Computed values

CaPd8 in I4/mmm / r2SCAN meta-GGA / D(EF): 1.25 per eV per atom
Al15Er4Y in R-3m / r2SCAN meta-GGA / D(EF): 0.28 per eV per atom
Pt2SnSb in P-6m2 / r2SCAN meta-GGA / D(EF): 0.36 per eV per atom
Sc8CSe3S3 in R-3m / r2SCAN meta-GGA / D(EF): 0.53 per eV per atom
GaNi6Zr2 in P-3m1 / r2SCAN meta-GGA / D(EF): 0.54 per eV per atom
InLa4Ru2 in P1 / r2SCAN meta-GGA / D(EF): 0.71 per eV per atom
Au2MoPd5 in I4/mmm / r2SCAN meta-GGA / D(EF): 0.62 per eV per atom
Pu2Mo3Si4 in P21/c / r2SCAN meta-GGA / D(EF): 0.79 per eV per atom
Rb2Hg2PuTe4 in C2/m / r2SCAN+rVV10 / D(EF): 0.39 per eV per atom
Nb7Ru in I4/mmm / r2SCAN meta-GGA / D(EF): 0.77 per eV per atom
Ta5VW4 in P4/mmm / r2SCAN meta-GGA / D(EF): 0.85 per eV per atom
Pt3Rh in Pm-3m / r2SCAN meta-GGA / D(EF): 1.39 per eV per atom